Compound & Symmetry & System & Method & Remark & Result \\
\hline
clean Ge(001)-2×1 & - & reaction GeH3C4H9(g) → GeH2C4H9* + H* (dissociative adsorption) at the two atoms of one dimer (bare Ge and bare Ge), 2.56 nm² cell & RPBE//r²SCAN+rVV10 & not checked against measurements & adsorption energy before reaction (negative if bound) 0.19 eV; reaction energy ΔE, separated reactants → product -0.76 eV \\
amorphous multicomponent oxide with In, Ga and Zn cations in a mole ratio of 1:1:4 & - & In atom (bonded to 5 O; to 6 O without the defect; 2.44 Å from the defect) at an O vacancy (charge +2; the missing O was bonded to 1 In and 3 Zn; nearest metals Zn at 1.8 Å, Zn at 2.0 Å, Zn at 2.2 Å, In at 2.4 Å and Ga at 3.5 Å) & r²SCAN & not checked against measurements; a learned potential made the glass; without the cell's charged background, about 0.2 eV higher per unit of positive charge; with the core hole its sign may differ & initial-state contribution to the In 1s binding energy shift from the average over In atoms in the defect-free film -0.41 eV; In 1s binding energy shift without final-state effects, relative to the same atom in the absence of the defect 0.25 eV \\
h-BN monolayer, free-standing, with a 21.8° tilt grain boundary of 5- and 7-membered rings with like-atom N-N bonds, and one Sc atom & - & - & RPBE on r²SCAN+rVV10 geometries & not checked against measurements; a trap on the path costs more to leave; from below, a trap on the path costs more to leave; the highest hop lies on one face, not in the crossing & permeation barrier through the sheet from the upper side, relative to the adsorption site where the atom lands 0.82 eV; crossing barrier from the lower face to the upper face, with the landed adatom as initial state 1.06 eV \\
zircon-type hafnium orthosilicate & - & hydrogen in an interstitial position adjacent to a boron atom occupying a silicon lattice site, charge -1, spin 1/2, about C1 symmetry, nucleus: O with 1 Si at 1.65 Å and 2 Hf at 2.10 to 2.12 Å, 2.61 Å from the atom with the most spin & HSE06 & this charge is never the stable one & l = 1 component of the spin population in the atom's PAW sphere 0.035 electrons \\
the reaction SiH3N(CH3)2* → N(CH3)2* + SiH3* on Si-terminated Mo3Si(110) precovered with 3.7 N(CH3)2 per nm² & - & 1.35 nm² cell & harmonic transition-state theory on RPBE//rev-vdW-DF2 & the layer rearranges into a higher form than its reference, and a lower one may exist; the search may have missed a lower arrangement of the layer; may be too fast, as any rise to the separated fragments isn't counted & log10 of the forward rate constant in s⁻¹ at 200 °C -8.4; log10 of the forward rate constant in s⁻¹ at 300 °C -4.9; log10 of the forward rate constant in s⁻¹ at 400 °C -2.4 \\
ordered Hf$_{0.5}$Zr$_{0.5}$O$_2$ & Pc & missing oxygen atom adjacent to a gallium atom occupying a hafnium lattice site, on the O sublattice with 2 Hf and 1 Zr neighbours, average bond length 2.11 Å, total magnetization 0 μB for q = +1 and 1 μB for q = 0, in a metastable structure at q = +1 & HSE06 & one charge is never the lowest (negative U); such values missed their lab check & reorganisation energy λ for q = +1, starting at the q = 0 equilibrium geometry 1.46 eV; S (q = +1, from the q = 0 geometry) 46; effective phonon energy at charge +1, +1/0 configuration coordinate 28 meV; reorganisation energy λ for q = 0, starting at the q = +1 equilibrium geometry 1.16 eV; S (q = 0, from the q = +1 geometry) 39; effective phonon energy at charge 0, +1/0 configuration coordinate 25 meV \\
interstitial F in amorphous Ga-Zn-O with an Ga/Zn atomic ratio of 2/1 & - & mean over sites, Fermi level at the conduction band minimum, against ½F$_2$ & HSE06 (relaxed in HSE06) & a learned potential made the glass; not checked against measurements & E$_{form}$, charge state -1 -3.61 eV \\
α-cristobalite SiO2(101) with 2.4 OSiMe3 and 2.4 OH per nm² & - & C atom (in CH2O; bonded to 2 H and O, and to C of the surface) of reacted HCHO (turned into C2H5O (with CH3 from the slab, on Si)), coverage 0.61 per nm² & PBEsol ΔSCF on r²SCAN+rVV10 geometries & not checked against measurements; one of several forms of this termination; other products may be lower & C 1s core-level shift with respect to gaseous HCHO (its C bound to 2 H and O) -3.19 eV \\